Calculations on the reaction [CHO2]* + Mo(CO)6 → [CHO2]Mo(CO)5* + CO at a full inhibitor layer of HCOOH (bound by HCOOH + OH* → CHO2* + H2O; 4.1 per nm²) on a-SiO2 slab with 4.1 surface OH per nm² (cell footprint 1.45 nm²) with optB88-vdW//r2SCAN+rVV10 (remark: not checked against measurements; from a constrained structure, not a true saddle; one patch of a glass that a learned potential made; the slab has a lower form) yield a transition-state energy (relative to the separated reactants) of 0.66 eV and an activation barrier (from the adsorbed state) of 1.36 eV.

Calculations on the reaction Mo(CO)6 → Mo(CO)5* + CO* at a full inhibitor layer of butanoic acid (bound by nPrCOOH → C4H7O* + O* + ½ H2; 3.9 per nm²) on bare molybdenum(110) (cell footprint 1.54 nm²) with rev-vdW-DF2//r2SCAN+rVV10 (remark: not checked against measurements; an unconfirmed saddle; the inhibitors move aside, over an unknown barrier) yield a transition-state energy (relative to the separated reactants) of 1.72 eV, an activation barrier (from the adsorbed state) of 2.10 eV and a shift of the transition-state energy by the inhibitor (inhibited less uninhibited surface, each at its best site) of 6.35 eV.

Calculations on the reaction Hf-N-H* + TaCl5 → Hf-N-TaCl4* + HCl (next cycle's ligand exchange; following N-H* + HfCl4 → N-HfCl3* + HCl and then N-HfCl3* + NH3 → N-HfCl2(NH2)* + HCl and then N-HfCl2(NH2)* + NH3 → N-HfCl(NH2)2* + HCl and then N-HfCl(NH2)2* + NH3 → N-Hf(NH2)3* + HCl; the grafted Hf is bonded to one N and two NH2 of the surface) on β-phase Si3N4(0001) with surface group densities of 6.0 nm⁻² (NH2) and 6.0 nm⁻² (NH) (cell cross-section 1.50 nm² parallel to the surface) with r2SCAN+rVV10 (remark: this method missed its lab check on barriers; a higher saddle may lie on the way) yield a transition-state energy (relative to the separated reactants) of -2.02 eV and a reverse barrier (from the adsorbed products) of 0.59 eV.

With rev-vdW-DF2 on r2SCAN+rVV10 geometries, we obtain for the reaction La-O + NH3 → La-NH2 + H-O of one molecule with one La-O bond in LaAlO3 (amorphous) (one typical reaction site, bond length 2.33 Å, first shell of the attacked La: 7 O, of the leaving O: 1 Al and 2 La at 98° and 131° to the bond) (remark: barely checked against measurements; a learned potential made the glass; other bonds change too; probably about 0.2 eV too low, to judge by coupled cluster on molecules; the search is unsure in glasses with a metal) a transition-state energy (relative to the free gas and the empty glass) of 1.82 eV and an activation barrier (from the molecule's lowest state beside the bond) of 0.27 eV.

With optB88-vdW//r2SCAN+rVV10, we obtain for the reaction CoCp2 → C10H9Co* + H* (by C-H scission; CoCp2 = bis(cyclopentadienyl)cobalt) at a full inhibitor layer of acetic acid (bound by AcOH → C2H3O2* + ½ H2; 6.7 per nm²), less one molecule per cell, on bare copper(111) (cell footprint 1.48 nm²) (remark: not checked against measurements; the inhibitors move aside, over an unknown barrier) a transition-state energy (relative to the separated reactants) of 1.24 eV, an activation barrier (from the adsorbed state) of 2.20 eV, a shift of the transition-state energy by the inhibitor (inhibited less uninhibited surface, each at its best site) of 1.23 eV and a reaction energy (from the separated reactants to the adsorbed products) of 0.68 eV.

With optB88-vdW//r2SCAN+rVV10, we obtain for the reaction Hf(NMe2)4 → Hf(NMe2)3* + NMe2* (Hf(NMe2)4 = tetrakis(dimethylamido)hafnium) at a full inhibitor layer of methanethiol (bound by MeSH → CH3S* + ½ H2; 6.3 per nm²) on bare ruthenium(0001) (cell footprint 1.57 nm²) (remark: not checked against measurements; an unconfirmed saddle; the inhibitors move aside, over an unknown barrier) a transition-state energy (relative to the separated reactants) of 1.65 eV, an activation barrier (from the adsorbed state) of 2.50 eV and a shift of the transition-state energy by the inhibitor (inhibited less uninhibited surface, each at its best site) of 4.21 eV.

With r2SCAN+rVV10, we obtain for the reaction Hf(NMe2)4 → Hf(NMe2)3* + NMe2* (Hf(NMe2)4 = tetrakis(dimethylamido)hafnium) at a full inhibitor layer of 3-hexyne (bound by hexyne → C6H9* + ½ H2; 3.4 per nm²), less one molecule per cell, on bare tungsten(110) (cell footprint 1.48 nm²) (remark: not checked against measurements) a transition-state energy (relative to the separated reactants) of 0.44 eV, an activation barrier (from the adsorbed state) of 1.33 eV, a shift of the transition-state energy by the inhibitor (inhibited less uninhibited surface, each at its best site) of 4.03 eV and a reaction energy (from the separated reactants to the adsorbed products) of -0.25 eV.

With rev-vdW-DF2//r2SCAN+rVV10, we obtain for the reaction Si-H* + Ru(cymene)(chd) → Si-Ru(cymene)(chd·H)* (Ru(cymene)(chd) = (1,3-cyclohexadiene)(p-cymene)ruthenium) on Si(100)-(2×1), with one H on each dimer atom (1.18 nm² cell) (remark: r2SCAN+rVV10 missed its lab check on barriers; a lower path may exist; the saddle covers only part of the step) a transition-state energy (relative to the separated reactants) of 0.68 eV.